{"compound": "amorphous InGaZnO4 of low density (5.53 g/cm³)", "system": "O atom (bonded to 2 In and 1 Zn; 2.93 Å from the defect) at interstitial H (charge +1; as a hydroxyl; nearest metals Zn at 2.4 Å, In at 2.6 Å, In at 2.7 Å, Ga at 2.9 Å and In at 3.4 Å)", "method": "r2SCAN meta-GGA", "remark": "not checked against measurements; a learned potential made the glass; includes a lasting rearrangement of the glass; without the cell's charged background, about 0.2 eV higher per unit of positive charge; with the core hole its sign may differ", "initial-state O 1s binding energy relative to the average for oxygen in the defect-free film [eV]": -0.34, "ΔE_B(O 1s, initial state) with respect to the same site in the defect-free cell [eV]": -0.12}